Computed values

indium zinc oxide (amorphous, 1 In per 3 Zn), Zn atom (bonded to 3 O; to 4 O without the defect; 3.04 Å from the defect) at interstitial H (charge -1; as a hydroxyl; nearest metals Zn at 2.4 Å, Zn at 2.9 Å, In at 2.9 Å, Zn at 2.9 Å and In at 3.0 Å) | HSE06 on r2SCAN geometries (remark: such values missed their lab check; a learned potential made the glass; it may ionize in a larger cell; metals trap two of the electrons, and in HSE06 such forms are almost never as stable as charge +1; includes a lasting rearrangement of the glass) | quadrupole coupling C_Q of ⁶⁷Zn 53.0 MHz
amorphous Ga-Zn oxide (Ga:Zn = 1:5), Zn atom (bonded to 4 O; 2.43 Å from the defect) at an O vacancy (charge 0; the missing O was bonded to 4 Zn; nearest metals Zn at 1.5 Å, Zn at 1.5 Å, Zn at 1.9 Å, Zn at 2.4 Å and Zn at 3.4 Å) | HSE06 on r2SCAN geometries (remark: such values missed their lab check; a learned potential made the glass) | quadrupole coupling C_Q of ⁶⁷Zn 33.5 MHz
indium zinc oxide (amorphous, 1 In per 5 Zn), Zn atom (bonded to 4 O at 1.93 to 2.04 Å), pristine structure from quench run 5 | r2SCAN with semicore states (remark: such values missed their lab check; a learned potential made the glass) | quadrupole coupling C_Q of ⁶⁷Zn 30.2 MHz
gallium zinc oxide (amorphous, 2 Ga per 1 Zn), Zn atom (bonded to 4 O; to 3 O without the defect; 3.80 Å from the defect) at interstitial H (charge -1; as a hydroxyl; nearest metals Ga at 2.4 Å, Ga at 2.4 Å, Ga at 2.7 Å, Zn at 2.8 Å and Ga at 3.1 Å) | HSE06 on r2SCAN geometries (remark: such values missed their lab check; a learned potential made the glass; metals trap two of the electrons; includes a lasting rearrangement of the glass) | quadrupole coupling C_Q of ⁶⁷Zn 20.1 MHz
gallium zinc oxide (amorphous, 1 Ga per 1 Zn), Zn atom (neighbours O at 1.88, 1.94, 2.03 and 2.12 Å; nearest metal Ga at 2.81 Å; 2.55 Å from the defect) at an O vacancy (charge +2; the missing O was bonded to 1 Ga and 2 Zn; nearest metals Zn at 2.5 Å, Zn at 2.5 Å, Ga at 2.8 Å, Ga at 3.1 Å and Ga at 3.4 Å) | LAK on r2SCAN geometries (remark: such values missed their lab check; a learned potential made the glass; includes a lasting rearrangement of the glass) | quadrupole coupling C_Q of ⁶⁷Zn 30.5 MHz | field-gradient asymmetry η 0.57
amorphous 2:1:2 indium-gallium-zinc oxide, Zn atom (bonded to 4 O; 2.53 Å from the defect) at interstitial H (charge +1; as a hydroxyl; nearest metals Zn at 2.5 Å, In at 2.6 Å, In at 2.7 Å, Zn at 2.9 Å and In at 3.1 Å) | HSE06 on r2SCAN geometries (remark: such values missed their lab check; a learned potential made the glass) | quadrupole coupling C_Q of ⁶⁷Zn -16.7 MHz
indium zinc oxide (amorphous, 2 In per 1 Zn), Zn atom (bonded to 5 O; 3.32 Å from the defect) at interstitial H (charge -1; as a hydroxyl; nearest metals In at 2.2 Å, In at 2.5 Å, Zn at 2.5 Å, In at 2.9 Å and Zn at 3.2 Å) | DFT (r2SCAN) (remark: such values missed their lab check; a learned potential made the glass; it may ionize in a larger cell; metals trap two of the electrons, and in HSE06 such forms are almost never as stable as charge +1) | quadrupole coupling C_Q of ⁶⁷Zn -16.7 MHz | field-gradient asymmetry η 0.56
gallium zinc oxide (amorphous, 1 Ga per 2 Zn), Zn atom (bonded to 4 O; 3.33 Å from the defect) at an O vacancy (charge 0; the missing O was bonded to 1 Ga and 2 Zn; nearest metals Ga at 1.5 Å, Zn at 1.5 Å, Zn at 1.9 Å, Ga at 3.0 Å and Zn at 3.3 Å) | LAK on r2SCAN geometries (remark: such values missed their lab check; a learned potential made the glass) | quadrupole coupling C_Q of ⁶⁷Zn 14.3 MHz
indium zinc oxide (amorphous, 1 In per 2 Zn), Zn atom (neighbours O at 1.98, 1.99, 1.99 and 2.08 Å; H at 1.83 Å; nearest metal Zn at 2.91 Å; 1.83 Å from the defect) at interstitial H (charge -1; as H on metal; nearest metals Zn at 1.8 Å, In at 1.9 Å, In at 2.3 Å, Zn at 2.8 Å and Zn at 3.2 Å) | HSE06 on r2SCAN geometries (remark: such values missed their lab check; a learned potential made the glass; usually not the lowest form at this charge; includes a lasting rearrangement of the glass) | quadrupole coupling C_Q of ⁶⁷Zn -13.6 MHz | field-gradient asymmetry η 0.68
amorphous 2:1:3 indium-gallium-zinc oxide, Zn atom (bonded to 4 O; 3.03 Å from the defect) at interstitial H (charge -1; as H on metal; nearest metals Zn at 1.7 Å, In at 1.8 Å, Zn at 2.7 Å, Zn at 2.8 Å and Zn at 3.0 Å) | HSE06 on r2SCAN geometries (remark: such values missed their lab check; a learned potential made the glass; usually not the lowest form at this charge; includes a lasting rearrangement of the glass; the sign means little, as η is near 1) | quadrupole coupling C_Q of ⁶⁷Zn 17.4 MHz
InGaZnO4 in a low-density amorphous state at 5.24 g/cm³, Zn atom (bonded to 4 O; 3.74 Å from the defect) at an O vacancy with one H 2.3 Å away (charge +1; as H on metal; the missing O was bonded to 1 In, 1 Ga and 1 Zn; the metals nearest to the vacant site are In at 2.1 Å, Zn at 2.4 Å, Ga at 3.3 Å, In at 3.5 Å and Zn at 3.7 Å) | HSE06 on r2SCAN geometries (remark: such values missed their lab check; a learned potential made the glass; includes a lasting rearrangement of the glass; the sign means little, as η is near 1) | quadrupole coupling C_Q of ⁶⁷Zn -18.7 MHz
amorphous 5:1:6 indium-gallium-zinc oxide, Zn atom (bonded to 4 O; 3.77 Å from the defect) at an O vacancy holding two H (charge +2; as one H on metal and a hydroxyl; the missing O was bonded to 4 Zn; nearest metals Zn at 1.9 Å, Zn at 1.9 Å, Zn at 2.0 Å, Zn at 2.0 Å and Ga at 3.6 Å) | HSE06 on r2SCAN geometries (remark: such values missed their lab check; a learned potential made the glass) | quadrupole coupling C_Q of ⁶⁷Zn 9.7 MHz
amorphous 1:3:6 indium-gallium-zinc oxide, Zn atom (bonded to 4 O; 2.45 Å from the defect) at an O vacancy holding two H (charge +2; as one H on metal and a hydroxyl; the missing O was bonded to 4 Zn; nearest metals Zn at 1.8 Å, Zn at 2.1 Å, Zn at 2.7 Å, Zn at 2.9 Å and Ga at 3.5 Å) | LAK on r2SCAN geometries (remark: such values missed their lab check; a learned potential made the glass) | quadrupole coupling C_Q of ⁶⁷Zn 29.2 MHz